Simulation summary

c-elemental silicon, interstitial As, charge 0, spin 1/2, about Cs symmetry, nucleus: Si with 1 As at 2.27 Å and 3 Si at 2.31 to 2.36 Å, 2.27 Å from the atom with the most spin by DD-PBE0 on HSE06 geometries (remark: the isotropic part lacks core polarization) -> isotropic ²⁹Si hyperfine coupling a 10.3 MHz, axial ²⁹Si hyperfine coupling b (A∥ = a + 2b) 0.68 MHz